monoclinic Ga2O3, defect pair of an indium-on-gallium substitution and a vacant gallium site
functional: HSE06
remark: In_Ga–v_Ga can rearrange into a lower defect; v_Ga can rearrange into a lower defect
binding energy Eb (energy cost of separating the pair) for In(Ga)^{×} + Va(Ga)^{×} ⇌ (In(Ga)–Va(Ga))^{×}: 0.00 eV
binding energy Eb (energy cost of separating the pair) for In(Ga)^{×} + Va(Ga)′ ⇌ (In(Ga)–Va(Ga))′: 0.20 eV

m-HfO2, defect pair of a zirconium-on-hafnium substitution and an interstitial lithium atom
functional: HSE06
remark: some electrons of Zr_Hf–Li_i(-1) may be the host's own; some electrons of Li_i(-1) may be the host's own
binding energy Eb (energy cost of separating the pair) for Zr(Hf)^{×} + Li(i)′ ⇌ (Zr(Hf)–Li(i))′: 0.33 eV

baddeleyite (ZrO2), defect pair of a calcium-on-zirconium substitution and a strontium-on-zirconium substitution
functional: PBE0
binding energy Eb (energy cost of separating the pair) for Ca(Zr)′′ + Sr(Zr)′′ ⇌ (Ca(Zr)–Sr(Zr))′′′′: -0.61 eV

HfZrO4 (Pc), defect pair of a lanthanum-on-hafnium substitution and a silicon-on-hafnium substitution, an ordered alloy
functional: PBE0
remark: some electrons of La_Hf–Si_Hf(-3) may be the host's own; some electrons of Si_Hf(-2) may be the host's own
binding energy Eb (energy cost of separating the pair) for La(Hf)′ + Si(Hf)′′ ⇌ (La(Hf)–Si(Hf))′′′: -0.02 eV